First-principles data

Within r²SCAN+U, Fe2V2O5F3 in No. 6 is found to have an enthalpy of formation of -2.38 eV per atom.